Calculated properties

crystal & symmetry & case & theory & remark & net magnetization [μB/atom] \\
\hline
MnSeTe & P3m1 & - & SCAN+rVV10 & - & 1.02 \\
Fe$_3$N$_2$ & Pnma & (001) face, t$_{film}$ = 16.5 Å & HSE & - & 1.85 \\
MnRh3Ga2 & P-3m1 & (11-20) surface, 4.2 Å film & HSE & - & 0.85 \\
Ag2Cu3F8 & C2/m & (110) surface, 5.1 Å film & GGA-PBEsol & - & 0.23 \\
V$_2$PtSe$_6$ & C2/m & - & r²SCAN & - & 0.25 \\
TaTiO$_4$ & P2/c & (001) face, t$_{film}$ = 5.0 Å & HSE & - & 0.17 \\
OsKOBr$_4$ & C2/m & - & rVV10 & - & 0.09 \\
BaRhTeO6 & - & (11-20) film, about 8 Å thick (on the ordered crystal's own axes), with S for the outermost O & HISS & - & 0.04 \\
delafossite CoPdO$_2$ & R$\bar{3}$m & (11$\bar{2}$0) face, t$_{film}$ = 7.0 Å & DFT-LDA & - & 0.17 \\
Fe (elemental iron) & P6/mmm & (10$\bar{1}$0) face, t$_{film}$ = 4.5 Å & GGA-PBEsol & - & 2.62 \\
Cu$_2$AgCo & R3m & (11$\bar{2}$0) face, t$_{film}$ = 7.8 Å & GGA-PBEsol & - & 0.42 \\
Cu$_2$NiPd & R$\bar{3}$m & (10$\bar{1}$0) face, t$_{film}$ = 5.2 Å & GGA-PBEsol & - & 0.13 \\
Mn$_2$La$_3$N$_5$ & Immm & (010) face, t$_{film}$ = 3.7 Å & GGA-PBEsol & not the ground state & 0.52 \\
SnTi$_2$N & - & (11$\bar{2}$0) slab, ~8 Å thick, indexed on the ordered crystal's axes, outermost Sn replaced by Ge & vdW-DF-cx & - & 0.00 \\
Pd$_5$Fe$_2$ & C2/c & - & r²SCAN & - & 1.17 \\
UOS (uranium oxysulphide) & P4/nmm & (100) face, t$_{film}$ = 9.4 Å & TASK & - & 0.67 \\
CoPdSi & P4/nmm & (100) surface, 10.5 Å film & r2SCAN+rVV10 & - & 0.11 \\
MnTlCs$_2$Cl$_6$ & Fm$\bar{3}$m & (110) face, t$_{film}$ = 7.5 Å & DFT-LDA & - & 0.40 \\
Pt$_4$Co$_2$Fe$_3$ & C2/m & (100) face, t$_{film}$ = 7.9 Å & BEEF-vdW & - & 1.57 \\
VSnS2Se2 & P2/m & - & vdW-DF-C09 & - & 0.12 \\
Co$_3$FeSc$_2$ & - & (10$\bar{1}$0) slab, ~8 Å thick, indexed on the ordered crystal's axes, outermost Sc replaced by Nb & HSE & - & 0.99 \\
ZnAgCr$_4$Te$_2$Se$_6$ & R3m & - & GGA-PBEsol & - & 0.80 \\
IrMnCrSi & - & (110) slab, ≈8 Å thick, Cr → V substitution at the outermost Cr sites & SOGGA & doubtful & 0.34 \\
ZrFeSb & P63mc & (11-20) surface, 10.8 Å film & r²SCAN & - & 0.59 \\
RbNiBr3 & P63/mmc & (10-10) surface, 6.3 Å film & r2SCAN+rVV10 & not the ground state & 0.40 \\
Ag$_3$Ti$_2$ & P4/nmm & - & HSE & - & 0.17 \\
HgCuO$_2$ & C2/m & (010) face, t$_{film}$ = 4.5 Å & r²SCAN & - & 0.08 \\
RhRb$_2$Cs$_2$O$_4$ & Cm & - & r²SCAN & - & 0.33 \\
FeCa$_3$O$_4$ & Pm$\bar{3}$m & - & rSCAN & - & 0.50 \\
Ni$_5$Co & P2/m & (001) face, t$_{film}$ = 18.0 Å & mBEEF & - & 0.92 \\
NiCo$_3$SiGe & Pmn2$_1$ & - & DFT-LDA & - & 0.28 \\
FeReP & Pnma & (010) face, t$_{film}$ = 7.5 Å & DFT-LDA & - & 0.26 \\